Simulation summary

At the r2SCAN level, monoclinic B1 Cu2 S3 in No. 9 shows an unscreened plasma energy of the conduction electrons of 2.25 eV, a lowest unscreened intraband plasma energy over electric-field directions of 1.88 eV, a solar energy absorption of an opaque layer of 68 %, a luminous transmittance of a 10 nm thick film of 87 %, a bandwidth of hyperbolic dispersion of 0.00 eV and an average interband dielectric loss factor ε″ over the 800–2500 nm band of 10.
According to r2SCAN, tetragonal In4 Sc5 Zr1 in No. 123 has an unscreened plasma energy of the conduction electrons of 3.23 eV, a lowest unscreened intraband plasma energy over electric-field directions of 1.66 eV, a lowest-energy plasmon of 13.27 eV, a solar energy absorption of an opaque layer of 45 %, a luminous transmittance of a 10 nm thick film of 27 % and a bandwidth of hyperbolic dispersion of 0.00 eV.
At the r2SCAN level, orthorhombic Au2 Sc1 Si1 in No. 63 shows an unscreened plasma energy of the conduction electrons of 3.90 eV, a lowest unscreened intraband plasma energy over electric-field directions of 3.26 eV, a lowest-energy plasmon of 13.65 eV, a solar energy absorption of an opaque layer of 48 %, a luminous transmittance of a 10 nm thick film of 21 % and a bandwidth of hyperbolic dispersion of 0.06 eV.
According to r2SCAN+rVV10, orthorhombic I5 Ra4 Te1 in No. 71 has an unscreened plasma energy of the conduction electrons of 1.67 eV, a lowest unscreened intraband plasma energy over electric-field directions of 0.57 eV, a lowest-energy plasmon of 0.96 eV, an onset of interband transitions of 1.08 eV, a width of the transparent window on the high-energy side of the plasmon of 0.12 eV and a solar energy absorption of an opaque layer of 83 %.
At the r2SCAN level, tetragonal Hf1 Mo3 Nb2 in No. 123 shows an unscreened plasma energy of the conduction electrons of 6.92 eV, a lowest unscreened intraband plasma energy over electric-field directions of 5.91 eV, a lowest-energy plasmon of 10.77 eV, a plasmonic figure of merit −ε′/ε″ at 633 nm of 0.21, a solar energy absorption of an opaque layer of 32 % and a luminous transmittance of a 10 nm thick film of 24 %.
At the r2SCAN level, rhombohedral Au4 Ga2 Mg1 Y1 in No. 166 shows an unscreened plasma energy of the conduction electrons of 6.00 eV, a lowest unscreened intraband plasma energy over electric-field directions of 4.88 eV, a lowest-energy plasmon of 12.51 eV, a plasmonic figure of merit −ε′/ε″ at 633 nm of 1.3, a solar energy absorption of an opaque layer of 26 % and a luminous transmittance of a 10 nm thick film of 33 %.
At the r2SCAN level, tetragonal Pd4 Si1 Zn3 in No. 139 shows an unscreened plasma energy of the conduction electrons of 6.92 eV, a lowest unscreened intraband plasma energy over electric-field directions of 6.57 eV, a lowest-energy plasmon of 16.21 eV, a plasmonic figure of merit −ε′/ε″ at 633 nm of 1.4, a solar energy absorption of an opaque layer of 29 % and a luminous transmittance of a 10 nm thick film of 54 %.
According to r2SCAN+rVV10, La4Sb2TeS in Imma has an unscreened plasma energy of the conduction electrons of 3.33 eV, a lowest unscreened intraband plasma energy over electric-field directions of 3.19 eV, a lowest-energy plasmon of 1.26 eV, a width of the transparent window on the high-energy side of the plasmon of 0.00 eV, a solar energy absorption of an opaque layer of 62 % and a luminous transmittance of a 10 nm thick film of 50 %.
At the r2SCAN level, rhombohedral Ag3 Mg4 in No. 148 shows an unscreened plasma energy of the conduction electrons of 7.55 eV, a lowest-energy plasmon of 8.76 eV, a plasmonic figure of merit −ε′/ε″ at 633 nm of 0.72, a solar energy absorption of an opaque layer of 20 %, a luminous transmittance of a 10 nm thick film of 19 % and a bandwidth of hyperbolic dispersion of 0.00 eV.
At the r2SCAN level, trigonal Au1 Pd2 Sc1 Zn2 in No. 164 shows an unscreened plasma energy of the conduction electrons of 6.28 eV, a lowest unscreened intraband plasma energy over electric-field directions of 5.98 eV, a lowest-energy plasmon of 11.44 eV, a plasmonic figure of merit −ε′/ε″ at 633 nm of 0.57, a solar energy absorption of an opaque layer of 34 % and a luminous transmittance of a 10 nm thick film of 39 %.
At the r2SCAN level, orthorhombic Ca1 Pt1 Sc1 in No. 62 shows an unscreened plasma energy of the conduction electrons of 2.33 eV, a lowest unscreened intraband plasma energy over electric-field directions of 1.96 eV, a lowest-energy plasmon of 11.32 eV, a plasmonic figure of merit −ε′/ε″ at 633 nm of 0.32, a solar energy absorption of an opaque layer of 48 % and a luminous transmittance of a 10 nm thick film of 41 %.
According to r2SCAN, rhombohedral Ca1 Cu5 In1 in No. 166 has an unscreened plasma energy of the conduction electrons of 4.71 eV, a lowest unscreened intraband plasma energy over electric-field directions of 4.10 eV, a lowest-energy plasmon of 11.51 eV, a plasmonic figure of merit −ε′/ε″ at 633 nm of 1.3, a solar energy absorption of an opaque layer of 27 % and a luminous transmittance of a 10 nm thick film of 37 %.